Computed values

When a C atom (in C5H13O2Si; bonded to 3 H and C) of reacted Si(nPr)(OMe)3 (split into C5H13O2Si (on Mo) and CH3O (on Mo)) on bare (110)-oriented molybdenum surface (coverage 0.65 per nm²) is calculated with r2SCAN+rVV10 (remark: other products may be lower), the shortest C–H bond length is 1.09 Å, the longest C–H bond is 1.10 Å, the bond distance R(C–C) is 1.52 Å and the z coordinate relative to the highest non-hydrogen atom of the slab without adsorbate is 3.9 Å. We ran r2SCAN+rVV10 on a C atom (in C6H10; bonded to 2 H and 2 C; one of 2 alike) of reacted 3-hexyne (turned into C7H13 (with CH3 from the slab, on Si)) on low-cristobalite SiO₂ (101) facet carrying trimethylsilyloxy groups at 2.4/nm² and OH at 2.4/nm² (coverage 0.61 per nm²) (remark: one of several forms of this termination; other products may be lower) and found that its shortest C–H bond length is 1.09 Å, its longest C–H bond is 1.10 Å, its minimum C–C bond length is 1.51 Å, its maximum C–C bond length is 1.53 Å and its z coordinate relative to the highest non-hydrogen atom of the slab without adsorbate is -0.7 Å. We ran r2SCAN+rVV10 on a C atom (bonded to 2 H, O and C) of intact adsorbed EtOH on hydroxylated (1̄11) surface of monoclinic ZrO₂ with 4.5 bridging OH groups per nm² (coverage 0.75 per nm²) (remark: a bond of the surface opens) and found that its shortest C–H bond length is 1.09 Å, its longest C–H bond is 1.10 Å, its interatomic distance between bonded C and O atoms is 1.44 Å, its bond distance R(C–C) is 1.51 Å and its z coordinate relative to the highest non-hydrogen atom of the slab without adsorbate is 1.3 Å. We ran r2SCAN+rVV10 on a C atom (bonded to 3 H and O; C-O 1.42 Å; one of 3 alike) of intact adsorbed Ti(OMe)4 on bare RuAl(110) (coverage 1.00 per nm²) and found that its shortest C–H bond length is 1.09 Å, its longest C–H bond is 1.10 Å and its z coordinate relative to the highest non-hydrogen atom of the slab without adsorbate is 3.0 Å. When a C atom (bonded to 2 H and 2 C; one of 2 alike) of intact adsorbed BuOH on clean TiN(100) (coverage 0.86 per nm²) is calculated with r2SCAN+rVV10, the shortest C–H bond length is 1.09 Å, the longest C–H bond is 1.10 Å, the bond distance R(C–C) is 1.52 Å and the z coordinate relative to the highest non-hydrogen atom of the slab without adsorbate is 3.3 Å. We ran r2SCAN+rVV10 on a C atom (in C6H18HfN3; bonded to 3 H and N; one of 6 alike) of the adsorbed product of the step Hf(NMe2)4 → Hf(NMe2)3* + NMe2* on pristine anatase TiO₂(101) (coverage 0.86 per nm²) (remark: the product may have lower forms) and found that its shortest C–H bond length is 1.09 Å, its longest C–H bond is 1.10 Å, its interatomic distance between bonded C and N atoms is 1.47 Å and its z coordinate relative to the highest non-hydrogen atom of the slab without adsorbate is 2.1 Å. When a C atom (in C2H5; bonded to 3 H and C) of reacted ZnEt2 (split into C2H5Zn (on O) and C2H5 (on Al)) on clean α-Al₂O₃(0001) slab (coverage 0.73 per nm²) is calculated with r2SCAN+rVV10 (remark: other products may be lower), the shortest C–H bond length is 1.09 Å, the longest C–H bond is 1.10 Å, the bond distance R(C–C) is 1.54 Å and the z coordinate relative to the highest non-hydrogen atom of the slab without adsorbate is 3.0 Å. We ran r2SCAN+rVV10 on a C atom (in C6H18HfN3; bonded to 3 H and N; one of 6 alike) of the adsorbed product of the step Hf(NMe2)4 → Hf(NMe2)3* + NMe2* on bare Ge(100), with buckled dimers (p(2×2)) (coverage 0.78 per nm²) (remark: the product may have lower forms) and found that its shortest C–H bond length is 1.09 Å, its longest C–H bond is 1.11 Å, its interatomic distance between bonded C and N atoms is 1.45 Å and its z coordinate relative to the highest non-hydrogen atom of the slab without adsorbate is 1.6 Å. We ran r2SCAN+rVV10 on a C atom (in C8H25HfN4; bonded to 3 H and N; C-N 1.44 Å; one of 6 alike) of reacted Hf(NMe2)4 (turned into C8H25HfN4 (with H from the slab, on O)) on β-Si₃N₄(0001) surface with 6.0 OH and 6.0 NH groups per nm² (coverage 0.67 per nm²) (remark: the surface is metastable, as it has a lower form; other products may be lower) and found that its shortest C–H bond length is 1.09 Å, its longest C–H bond is 1.10 Å and its z coordinate relative to the highest non-hydrogen atom of the slab without adsorbate is 2.9 Å. When a C atom (bonded to 3 H and C) of intact adsorbed Pt(MeCp)Me3 on bare (111)-oriented iridium surface (coverage 0.98 per nm²) is calculated with r2SCAN+rVV10, the shortest C–H bond length is 1.09 Å, the longest C–H bond is 1.10 Å, the bond distance R(C–C) is 1.49 Å and the z coordinate relative to the highest non-hydrogen atom of the slab without adsorbate is 3.4 Å. When a C atom (bonded to 3 H and N; one of 6 alike) of gaseous tris(dimethylamino)(methyl)silane (SiMe(NMe2)3) (isolated molecule) is calculated with r2SCAN+rVV10, the shortest C–H bond length is 1.09 Å, the longest C–H bond is 1.10 Å and the interatomic distance between bonded C and N atoms is 1.45 Å. When a C atom (in C3H7O2; bonded to 2 H and 2 C) of reacted EtCOOH (turned into C3H7O2 (with H from the slab, on Si)) on dimerized (100) surface of Si₀.₅Ge₀.₅ with (2×1) periodicity and one hydrogen atom adsorbed on each dimer atom (coverage 0.82 per nm²) is calculated with r2SCAN+rVV10 (remark: one random arrangement of the alloy; other products may be lower), the shortest C–H bond length is 1.09 Å, the longest C–H bond is 1.10 Å, the minimum C–C bond length is 1.51 Å, the maximum C–C bond length is 1.52 Å and the z coordinate relative to the highest non-hydrogen atom of the slab without adsorbate is 3.3 Å. When a C atom (bonded to 3 H and Ga; C-Ga 2.03 Å) of intact adsorbed GaMe3 on Ru(0001), with a quarter layer of O in hcp hollows (2×2) (coverage 0.99 per nm²) is calculated with r2SCAN+rVV10 (remark: at best metastable, as a reacted form is lower), the shortest C–H bond length is 1.09 Å, the longest C–H bond is 1.13 Å and the z coordinate relative to the highest non-hydrogen atom of the slab without adsorbate is 1.5 Å. When a C atom (bonded to 3 H and Si; one of 3 alike) of intact adsorbed SiMe3(OMe) on bare (111)-oriented rhodium surface (coverage 1.01 per nm²) is calculated with r2SCAN+rVV10, the shortest C–H bond length is 1.09 Å, the longest C–H bond is 1.11 Å, the interatomic distance between bonded C and Si atoms is 1.85 Å and the z coordinate relative to the highest non-hydrogen atom of the slab without adsorbate is 3.0 Å. When a C atom (bonded to 3 H and C) of intact adsorbed HexSH on hydroxylated monoclinic HfO2(-111), with 2.3 terminal OH and 2.3 bridging OH per nm² (coverage 0.76 per nm²) is calculated with r2SCAN+rVV10, the shortest C–H bond length is 1.09 Å, the longest C–H bond is 1.10 Å, the bond distance R(C–C) is 1.53 Å and the z coordinate relative to the highest non-hydrogen atom of the slab without adsorbate is 1.4 Å. We ran r2SCAN+rVV10 on a C atom (bonded to 2 H and 2 C) of gaseous (2,4-dimethylpentadienyl)(ethylcyclopentadienyl)ruthenium (Ru(EtCp)(dmpd)) (isolated molecule) and found that its shortest C–H bond length is 1.09 Å, its longest C–H bond is 1.10 Å, its minimum C–C bond length is 1.50 Å and its maximum C–C bond length is 1.52 Å. When a C atom (in C5H7O2; bonded to 3 H and C; one of 2 alike) of reacted acetylacetone (enol) (split into C5H7O2 (on Ga) and H (on O)) on clean β-Ga₂O₃(010) surface (coverage 0.73 per nm²) is calculated with r2SCAN+rVV10 (remark: the surface is metastable, as it has a lower form; other products may be lower), the shortest C–H bond length is 1.09 Å, the longest C–H bond is 1.10 Å, the bond distance R(C–C) is 1.48 Å and the z coordinate relative to the highest non-hydrogen atom of the slab without adsorbate is 2.6 Å. We ran r2SCAN+rVV10 on a C atom (in C9H17HfN2; bonded to 3 H and N; one of 4 alike) of the adsorbed product of the step HfCp(NMe2)3 → Hf(C5H5)(NMe2)2* + NMe2* on adsorbate-free Si(100) with buckled Si-Si dimers in a p(2×2) arrangement (coverage 0.85 per nm²) (remark: the product may have lower forms) and found that its shortest C–H bond length is 1.09 Å, its longest C–H bond is 1.10 Å, its interatomic distance between bonded C and N atoms is 1.48 Å and its z coordinate relative to the highest non-hydrogen atom of the slab without adsorbate is 1.2 Å. When a C atom (bonded to 2 H and 2 C) of gaseous trimethoxy(propyl)silane (Si(nPr)(OMe)3) (isolated molecule) is calculated with r2SCAN+rVV10, the shortest C–H bond length is 1.09 Å, the longest C–H bond is 1.10 Å, the minimum C–C bond length is 1.52 Å and the maximum C–C bond length is 1.53 Å. When a C atom (in C3H9Si; bonded to 3 H and Si; one of 3 alike) of the adsorbed product of the step SiMe3(NMe2) → SiMe3* + NMe2* on bare (111)-oriented platinum surface (coverage 0.94 per nm²) is calculated with r2SCAN+rVV10 (remark: the program warned about the relaxation's electronic state; the product may have lower forms), the shortest C–H bond length is 1.09 Å, the longest C–H bond is 1.10 Å, the interatomic distance between bonded C and Si atoms is 1.88 Å and the z coordinate relative to the highest non-hydrogen atom of the slab without adsorbate is 3.1 Å. We ran r2SCAN+rVV10 on a C atom (in C4H10Ga; bonded to 3 H and C; C-C 1.52 Å) of reacted GaEt3 (split into C4H10Ga (on W) and C2H5 (on W)) on bare W(110) (coverage 0.88 per nm²) (remark: other products may be lower) and found that its shortest C–H bond length is 1.09 Å, its longest C–H bond is 1.10 Å and its z coordinate relative to the highest non-hydrogen atom of the slab without adsorbate is 3.5 Å. When a C atom (bonded to 3 H and N; one of 8 alike) of intact adsorbed Hf(NMe2)4 on clean MgO(100) (coverage 0.71 per nm²) is calculated with r2SCAN+rVV10, the shortest C–H bond length is 1.09 Å, the longest C–H bond is 1.10 Å, the interatomic distance between bonded C and N atoms is 1.46 Å and the z coordinate relative to the highest non-hydrogen atom of the slab without adsorbate is 3.2 Å. When a C atom (in C8H25HfN4; bonded to 3 H and N; one of 8 alike) of reacted Hf(NMe2)4 (turned into C8H25HfN4 (with H from the slab, on O)) on (0001)-oriented 4H-SiC with a single OH attached to every outermost silicon atom (coverage 1.02 per nm²) is calculated with r2SCAN+rVV10 (remark: an idealized termination; other products may be lower), the shortest C–H bond length is 1.09 Å, the longest C–H bond is 1.10 Å, the interatomic distance between bonded C and N atoms is 1.45 Å and the z coordinate relative to the highest non-hydrogen atom of the slab without adsorbate is 2.6 Å. We ran r2SCAN+rVV10 on a C atom (bonded to 2 H, C and Al, and to Zn of the surface) of intact adsorbed AlEt3 on bare a-InGaZnO₄ surface (coverage 0.86 per nm²) (remark: one small patch, and a learned potential made the glass; at best metastable, as a reacted form is lower) and found that its shortest C–H bond length is 1.09 Å, its longest C–H bond is 1.10 Å, its bond distance R(C–C) is 1.54 Å, its interatomic distance between bonded C and Al atoms is 2.28 Å, its carbon–zinc bond distance to the surface is 2.09 Å and its z coordinate relative to the highest non-hydrogen atom of the slab without adsorbate is 0.9 Å.